## CoNi2 [Immm]
r2SCAN results
magnetization M: 1.09 Bohr magnetons per atom

## Mn2SnO6 [P-31m]
r2SCAN+U results
bulk modulus: 226 GPa

## CdZn2Ge3As2P4 [I-42d, tetragonal], wavelength: 670, thickness: 2000, diameter: 20, bias: 3, gap: HSE06, bands: semilocal
AMSET (on r2SCAN's bands) results
μ_n (photodiode): 3606.1 cm²/(V s)
hole mobility in the photodiode: 525.5 cm²/(V s)

## BiSc7Se12 [C2/m, monoclinic]
r2SCAN results
E_form: -1.76 eV per atom

## KMgBO3 [P213]
r2SCAN+rVV10 results
bulk modulus: 65 GPa

## Sr3SnSe2S2 [Cm, monoclinic]
r2SCAN+rVV10 results
mean atomic volume: 28.5 Å³/atom

## NaCl-type MgSe
HSE06 results
calculated minimum direct band gap: 3.54 eV
calculated E_gap with SO coupling: 2.51 eV
ρ_calc: 4.20 g cm⁻³
decomposition energy (negative if stable): 16 meV/atom
experiment: density 4.21 g/cm³ (rock salt); MgSe (zincblende, F-43m): band gap 4.0 eV

## MgPtSi [Pnma, orthorhombic]
r2SCAN results
ρ_calc: 8.58 g cm⁻³
decomposition energy (negative if stable): 5 meV/atom
atomisation energy per atom: 4.79 eV per atom
D(E_F): 0.28 per eV per atom

## CdI2-type MgI2
r2SCAN+rVV10 results
highest directional κ_L at 300 K (r2SCAN+vdW): 3.8 W m-1 K-1

## ZnAl2As2Te [Pmn21]
r2SCAN results
mean atomic volume: 24.6 Å³/atom

## SrIn2AsP [P2_1/m, monoclinic]
r2SCAN+rVV10 results
ρ_calc: 5.27 g cm⁻³
decomposition energy (negative if stable): 41 meV/atom
atomisation energy per atom: 3.52 eV per atom

## ordered Sn0.5Ge0.5Se0.25S0.75 [Pm, monoclinic]
rev-vdW-DF2 results
mean atomic volume: 23.4 Å³/atom

## PaCoGe [P6_3mc, hexagonal]
r2SCAN results
mean atomic volume: 17.8 Å³/atom

## LiSr(CN2)(OCN) [Cmcm]
r2SCAN results
shear modulus of elasticity: 11 GPa
Young's modulus E: 31 GPa

## Na3Li3Lu4O9 [P2/m]
HSE06 results
mean atomic volume: 12.3 Å³/atom

## BiInS3 [Pnma, orthorhombic]
r2SCAN results
remark: without LO-TO splitting
ω_max(Γ): 318 cm^-1